Calculated properties

three-step thermal ALD of Cu on the Cu(111) surface with sequential [CuCl]3, O2 and NH3 exposures, doses: 10 Pa for 2 s then 100 Pa for 10 s then 100 Pa for 10 s, with 5 s purges by a mean-field microkinetic model on rev-vdW-DF2 (worse than guessing on published processes) (remark: this model missed its lab check; growth may be false or begin too cold, as the functionals may put it too far downhill; saturation is unsure, as dense layers rebuild the surface; by-products leave only because the model's crowding weakens their binding; self-limited growth) -> net number of Cu atoms deposited per unit area per cycle at 300 °C 0.54 atoms/nm², net number of Cu atoms deposited per unit area per cycle at 400 °C 3.0 atoms/nm²
thermal ALD of CuAl2 on Al-terminated θ-CuAl2(001) from Cu(P(CH3)3)Cp, then AlH3(N(CH3)3), doses: 10 Pa for 2 s then 100 Pa for 10 s, with 5 s purges by a mean-field microkinetic model on r2SCAN+rVV10//rev-vdW-DF2 (worse than guessing on published processes) (remark: this model missed its lab check; the precursor already loosens a ligand as it lands; the model has no sink for the precursor's carbon, so any that stays limits growth; saturation is unsure, as dense layers rebuild the surface; the cycles deposit an excess of the co-reactant's metal, off the film's composition, with solid Al4C3 favoured; the co-reactant alone keeps depositing its own metal; not yet steady) -> net number of Cu atoms deposited per unit area per cycle at 100 °C 2.2 atoms/nm²